* Cd$_{3}$ZnSe$_{4}$ [P-43m]: r2SCAN meta-GGA r2SCAN electronic dielectric constant 6.55
* YPt$_{2}$Si (110) surface [Pnma]: learned potential, on a structure that it relaxed and DFT didn't H adsorption energy from a machine-learned potential (geometry optimized with that potential, not DFT) -0.71 eV
* wolframite InTaO$_{4}$ [P2/c]: PBEsol's harmonic phonons band gap shift due to zero-point motion in a fixed cell -426 meV, phonon-induced band gap shift at 300 K excluding thermal expansion -531 meV
* δ-AuSn (11-24) surface: r2SCAN meta-GGA surface energy 0.71 J/m2
* HfCuSiAs (111) surface [P4/nmm]: r2SCAN+rVV10 work function Φ 4.42 eV
* thortveitite-type Cd$_{2}$V$_{2}$O$_{7}$: r2SCAN meta-GGA hole polaron level depth (ε$_{pol}$ − E$_{VBM}$) 1.30 eV, energy gain upon hole self-trapping 0.326 eV
* ScNb2Al4 [I4/mmm]: DFT (PBEsol) cell volume per atom 17.5 Å3/atom
* ScZr$_{2}$Sb [Cmcm]: r2SCAN meta-GGA ΔE$_{f}$ -0.63 eV atom⁻¹
* Cs$_{2}$GeTe$_{4}$ (101) surface [Pnma]: r2SCAN+rVV10 surface energy 0.25 J/m2
* Zn(NO$_{3}$)$_{2}$ (111) surface [Pa-3]: r2SCAN meta-GGA surface energy 0.21 J/m2
* NdNbO$_{4}$ [C2/c]: HSE06 hybrid DFT (remark: 4f levels left out) computed energy band gap 5.29 eV
* Zn$_{8}$(SO)(O$_{2}$)$_{7}$ [R3]: r2SCAN meta-GGA r2SCAN electronic dielectric constant 4.08
* SrPt$_{2}$In$_{5}$ [Immm]: r2SCAN meta-GGA cell volume per atom 23.6 Å3/atom
* Ba2TaN3 [C2/c], (010) surface: HSE06, as a correction to r2SCAN+rVV10 ionisation energy calculated with HSE06 2.67 eV, HSE06 electron affinity -0.29 eV
* CoNi3Ge4 [P21/m], (102) surface, no spin: RPBE work function Φ 4.64 eV
* Ti$_{5}$CoSb$_{2}$ [I4/mcm]: r2SCAN meta-GGA cell volume per atom 17.3 Å3/atom
* Mn$_{2}$CoGe$_{3}$ (001) surface [Cmmm], slab: large: learned potential, on a structure that it relaxed and DFT didn't O adsorption energy from a machine-learned potential (geometry optimized with that potential, not DFT) -0.13 eV
* geikielite (MgTiO$_{3}$): r2SCAN meta-GGA calculated density 3.90 g/cm³, E$_{hull}$ (compound itself excluded from the hull) -20 meV per atom, atomisation energy per atom 6.22 eV atom⁻¹; vs expt.: density 3.85 g/cm³
* LiBaP [P6$_{3}$/mmc]: HSE06 hybrid DFT magnetization M 0.00 μB per atom
* YPd5Ga2 [I4/mmm], (100) surface: r2SCAN meta-GGA work function Φ 4.24 eV
* CsSbTe2 [R-3m]: the study of doping limits (r2SCAN+rVV10, against HSE06's band edges) upper limit of the Fermi level under n-type doping, measured down from the CBM 0.42 eV, p-type doping limit above the VBM 0.44 eV
* La6WO12 [R-3]: r2SCAN meta-GGA calculated density 6.59 g/cm³, E$_{hull}$ (compound itself excluded from the hull) -14 meV per atom, atomisation energy per atom 6.96 eV atom⁻¹
* hexagonal NiTe: r2SCAN meta-GGA shear modulus G 34 GPa, Young's modulus (Y) 85 GPa
* TlC$_{4}$N$_{4}$H$_{2}$ [C2/c]: a learned potential, on slabs that it relaxed and DFT didn't ⟨γ⟩_Wulff (MLIP-relaxed slabs, not DFT-relaxed) 0.21 J/m2, relative area of the predominant {hkl} family on the equilibrium crystal shape (ECS), from MLIP-optimized slabs without DFT reoptimization 32 %, flatness of the Wulff construction from slabs optimized with a machine-learned interatomic potential and not with DFT 1.24, elongation of the Wulff polyhedron based on surface slabs relaxed by a machine-learned force field instead of DFT 1.79, sphericity of the equilibrium crystal shape from slabs relaxed with a machine-learning potential rather than DFT 0.86
* Li2Ga7 [Cm]: r2SCAN+rVV10 ΔE$_{f}$ -0.22 eV atom⁻¹
* Sr$_{6}$ZrO$_{8}$ (100) surface [Fm-3m]: r2SCAN meta-GGA surface energy 0.66 J/m2
* AgAlSi$_{3}$O$_{8}$ [P-1]: r2SCAN meta-GGA shear modulus G 29 GPa, Young's modulus (Y) 76 GPa
* BaLa$_{4}$Ag$_{5}$ (001) surface [P4/mmm]: RPBE DFT (RPBE) adsorption energy for S* -2.593 eV
* WPt [P4/mmm]: r2SCAN meta-GGA magnetization M 0.00 μB per atom
* Ti$_{3}$MnCo$_{4}$ [R-3m]: r2SCAN meta-GGA bulk modulus 164 GPa
* Mg$_{2}$Si$_{2}$AsP$_{3}$ [C2]: r2SCAN meta-GGA ΔE$_{f}$ -0.50 eV atom⁻¹
* TiNbB$_{4}$ (10-12) surface [P6/mmm]: r2SCAN meta-GGA ΔE$_{ads}$ of undissociated NH$_{3}$ at the r²SCAN level -0.97 eV